First-principles data

- ZrNb5 in No. 65: DFT (r2SCAN) V/N 19 Å³ per atom
- CsKB8O12F2 in No. 150: hybrid DFT (HSE06) theoretical electronic band gap 8.1 eV
- SrCaFe2As2F2 in No. 99: DFT (r2SCAN) pressure coefficient of the band gap dE_g/dP -24.6 meV/GPa, theoretical ∂E_g/∂(ln V) 1.68 eV, theoretical volume deformation potential of the minimum direct band gap 2.34 eV, slope of ln(magnetic moment) vs. ln(volume) 0.48, modulus of hydrostatic compression 68.4 GPa
- Ca2CoIr3Ge4 in No. 115: DFT (r2SCAN) G 39.2 GPa, Young's modulus E 107 GPa, lateral contraction ratio ν 0.36, crystallographic density D_x 9.50 g/cm³, modulus of hydrostatic compression 130 GPa, Ranganathan–Ostoja-Starzewski anisotropy index 0.27
- LiTlOsCl6 in No. 163: r2SCAN+rVV10 shifted to the HSE06 gap static refractive index n(0) 2.13, optical dielectric constant 4.54, RI at 589 nm 2.16, optical birefringence (λ → ∞) 0.011, birefringence value (Δn) at λ = 589 nm 0.494, photon energy at which the direct absorption coefficient reaches 1 μm⁻¹ 1.61 eV
- Y5MgAg6 in No. 71: DFT (r2SCAN) density of states at the Fermi energy 0.65 per eV per atom
- Ba2RhZn3Sn4 in No. 115: DFT (r2SCAN) imaginary part of the interband dielectric function at 0.5 eV 48, imaginary part of the interband dielectric function at 0.75 eV 46, imaginary part of the interband dielectric function at 1 eV 36, imaginary part of the interband dielectric function at 1.25 eV 20, imaginary part of the interband dielectric function at 1.5 eV 18, imaginary part of the interband dielectric function at 2 eV 17
- La6BiSb2As3 in No. 12: r2SCAN+rVV10 La 5d orbital occupancy per atom 1.9, La 4f orbital occupancy per atom 0.2, lanthanum 4f band centre (filled states only, Fermi level at zero) -1.21 eV, Bi 6s orbital occupancy per atom 1.6, bismuth 6s band centre (filled states only, Fermi level at zero) -9.98 eV, Bi 6p orbital occupancy per atom 3.7
- CuC12N4H8Br2 in No. 2: r2SCAN+rVV10 theoretical minimum vertical gap between the valence and conduction bands 1.83 eV
- Ba5In3 in No. 130: DFT (r2SCAN) formation energy from the elements -0.5 eV per atom
- HfTi2C2 in R-3m: DFT (r2SCAN) incompressibility 162 GPa
- γ-aluminum hydride: DFT (r2SCAN) electron effective mass along a 0.44 m₀, electron effective mass along the c axis 0.71 m₀, conduction-band effective mass along b 0.75 m₀
- Sr4Pt3Au in No. 25: DFT (r2SCAN) real relative permittivity (n² − k²) at 633 nm 5.7, ε″(633 nm) 13
- Sr4Pd3Cu in Pmm2: DFT (r2SCAN) Pd 4d orbital occupancy per atom 9.7, palladium 4d band centre (filled states only, Fermi level at zero) -2.68 eV, Cu 3d orbital occupancy per atom 9.9, copper 3d band centre (filled states only, Fermi level at zero) -2.82 eV
- YFeSb2 in P4/nmm: DFT (r2SCAN) imaginary part of the interband dielectric function at 3 eV 13, imaginary part of the interband dielectric function at 5 eV 8.9
- La7C2Bi3 in No. 65: r2SCAN+rVV10 formation energy from the elements -0.8 eV per atom
- Ag2CuS2 in No. 71: DFT (r2SCAN) (remark: elastically unstable) crystallographic density D_x 5.73 g/cm³
- Ti2Rh5Sn in Pbam: DFT (r2SCAN) (remark: metallic, and in good metals electrons carry most of the heat) B/G 2.01, longitudinal wave speed c_L 5.91 km/s, shear sound velocity 3.23 km/s, average acoustic velocity 3.61 km/s, Debye temperature T_D 438 K, minimum lattice contribution to the thermal conductivity 1.1 W/(m·K)
- LaY3 in No. 187: DFT (r2SCAN) imaginary part of the interband dielectric function at 0.5 eV 52, imaginary part of the interband dielectric function at 0.75 eV 31, imaginary part of the interband dielectric function at 1 eV 30, imaginary part of the interband dielectric function at 1.25 eV 30, imaginary part of the interband dielectric function at 1.5 eV 29, imaginary part of the interband dielectric function at 2 eV 22
- (C8H12N2)(C2H2O4) in No. 2: r2SCAN+rVV10 theoretical minimum vertical gap between the valence and conduction bands 3.29 eV
- B2 PrCd: DFT (r2SCAN) G 20.1 GPa, Young's modulus E 53.3 GPa, lateral contraction ratio ν 0.33, crystallographic density D_x 7.25 g/cm³, modulus of hydrostatic compression 50.9 GPa, Ranganathan–Ostoja-Starzewski anisotropy index 1.5
- Cs2Au2VTe4 in No. 21: r2SCAN+rVV10 shortest V–Te bond length 2.61 Å, shortest Au–Te bond length 2.74 Å, shortest Cs–Te bond length 3.81 Å
- MgGaF6 in No. 225: DFT (r2SCAN) magnetic moment at the F site 0.16 μ_B
- ZrSeI in No. 59: r2SCAN+rVV10 imaginary part of the interband dielectric function at 0.5 eV 1.3, imaginary part of the interband dielectric function at 0.75 eV 0.57, imaginary part of the interband dielectric function at 1 eV 0.49, imaginary part of the interband dielectric function at 1.25 eV 0.71, imaginary part of the interband dielectric function at 1.5 eV 0.99, imaginary part of the interband dielectric function at 2 eV 2.7
- Ba3CuZn3 in No. 12: DFT (r2SCAN) average Ba Bader charge 1.03 e, average Cu Bader charge -0.70 e, average Zn Bader charge -0.80 e
- Sc2Ni3Ge in No. 166: DFT (r2SCAN) density of states at the Fermi energy 0.50 per eV per atom
- Y2Ir4GaSn3 in P-4m2: DFT (r2SCAN) V_zz(Y) 3.13 ×10²¹ V/m², asymmetry parameter η of the Y EFG tensor 0.05, V_zz(Ga) -1.86 ×10²¹ V/m², asymmetry parameter η of the Ga EFG tensor 0.00, magnitude of the Ga quadrupole coupling constant 7.69 MHz, maximum gallium nuclear quadrupole resonance (NQR) frequency 3.84 MHz
- Mg17CuAl11 in No. 8: DFT (r2SCAN) mean Mg Bader volume 8.2 Å3, mean Cu Bader volume 34.3 Å3, mean Al Bader volume 35.4 Å3
- Cs2MnCl4F2 in I4/mmm: hybrid DFT (HSE06) theoretical electronic band gap 2.1 eV
- Li2MnTi2S6 in No. 12: DFT (r2SCAN) magnitude of the Mn quadrupole coupling constant 11.7 MHz, maximum manganese nuclear quadrupole resonance (NQR) frequency 3.14 MHz, V_zz(Ti) -0.85 ×10²¹ V/m², asymmetry parameter η of the Ti EFG tensor 0.68, magnitude of the Ti quadrupole coupling constant 5.06 MHz, maximum titanium nuclear quadrupole resonance (NQR) frequency 1.03 MHz
- ScHfAs2 in No. 166: DFT (r2SCAN) optical reflectivity R at 450 nm 41 %, optical reflectivity R at 550 nm 36 %, optical reflectivity R at 633 nm 34 %, optical reflectivity R at 650 nm 33 %
- LiTiO2 in No. 70: r2SCAN+U elastic constant C11 391 GPa, elastic constant C12 107 GPa, elastic constant C13 57.6 GPa, elastic constant C22 398 GPa, elastic constant C23 39.0 GPa, elastic constant C33 166 GPa